First-principles data

## grain-boundary diffusion of B along the (11-23)[1-100] symmetric tilt boundary of hcp Ru
DFT-PBEsol results
remark: the same calculation in r2SCAN missed its lab check
segregation energy, E_seg, with respect to the most stable bulk site in Ru (negative for attraction): -2.26 eV